Calculated properties

Y2FeCo3 (P63/mmc), (10-10) surface, 4.4 Å film by optPBE-vdW (remark: doubtful: it includes the strain energy of another functional's geometry) => surface energy 1.37 J/m²
tetragonal ZrW$_4$Mo$_5$ (P4/mmm), (110)-oriented surface, 4.5 Å film by PBEsol => surface energy 3.00 J/m²